Compound & Symmetry & Functional & Result \\
\hline
ordered Mo$_{0.5}$W$_{0.5}$O$_{3}$ & P4mm, #99 & DFT (PBEsol) & volume per atom 14 A^3/atom \\
VZrN$_{2}$ & P$\bar{6}$m2, #187 & DFT (PBE) & bulk elastic modulus 264 GPa \\